Calculated properties

| compound | symmetry | functional | result |
|---|---|---|---|
| Br2 Cl4 Cs2 Np1 | I4/mmm | r2SCAN+U | mean Bader basin volume (Cs) 40.0 Å³; mean Bader basin volume (Np) 18.4 Å³; mean Bader basin volume (Br) 40.5 Å³; mean Bader basin volume (Cl) 35.2 Å³ |
| Ac1 Cd1 Pd4 | F-43m | r2SCAN meta-GGA | mean Bader basin volume (Ac) 22.2 Å³; mean Bader basin volume (Pd) 18.6 Å³; mean Bader basin volume (Cd) 20.0 Å³ |
| Y2Pd6B | Fm-3m | r2SCAN meta-GGA | mean Bader basin volume (Y) 13.6 Å³; mean Bader basin volume (Pd) 18.6 Å³; mean Bader basin volume (B) 6.8 Å³ |
| Ba2 Nb1 S4 | I4/mmm | r2SCAN+rVV10 | mean Bader basin volume (Ba) 26.7 Å³; mean Bader basin volume (Nb) 12.2 Å³; mean Bader basin volume (S) 29.0 Å³ |
| Mg1 Mn1 Pt6 | P4/mmm | r2SCAN meta-GGA | mean Bader basin volume (Mg) 4.9 Å³; mean Bader basin volume (Mn) 9.5 Å³; mean Bader basin volume (Pt) 17.7 Å³ |
| Ca1 Cu1 O7 P2 | P-1 | r2SCAN+U | mean Bader basin volume (Ca) 12.1 Å³; mean Bader basin volume (Cu) 9.8 Å³; mean Bader basin volume (P) 2.8 Å³; mean Bader basin volume (O) 14.4 Å³ |
| Br9 Cr2 In3 | P3m1 | r2SCAN+U+rVV10 | mean Bader basin volume (In) 31.3 Å³; mean Bader basin volume (Cr) 9.9 Å³; mean Bader basin volume (Br) 32.8 Å³ |
| P2 Si1 Sr1 | I-42d | r2SCAN meta-GGA | mean Bader basin volume (Sr) 19.7 Å³; mean Bader basin volume (Si) 9.2 Å³; mean Bader basin volume (P) 31.6 Å³ |
| Ca2 Se1 Te1 | R-3m | r2SCAN+rVV10 | mean Bader basin volume (Ca) 14.3 Å³; mean Bader basin volume (Te) 46.6 Å³; mean Bader basin volume (Se) 39.9 Å³ |
| At3 Sr1 | P2_1/m | r2SCAN+rVV10 | mean Bader basin volume (Sr) 20.8 Å³; mean Bader basin volume (At) 50.6 Å³ |
| TiPd4Zn2Sn | P4/mmm | r2SCAN meta-GGA | mean Bader basin volume (Ti) 9.8 Å³; mean Bader basin volume (Pd) 18.1 Å³; mean Bader basin volume (Zn) 12.2 Å³; mean Bader basin volume (Sn) 16.3 Å³ |
| As2 O6 Pu1 Rb2 | P-3m1 | r2SCAN+U | mean Bader basin volume (Rb) 25.3 Å³; mean Bader basin volume (Pu) 16.4 Å³; mean Bader basin volume (As) 22.1 Å³; mean Bader basin volume (O) 16.3 Å³ |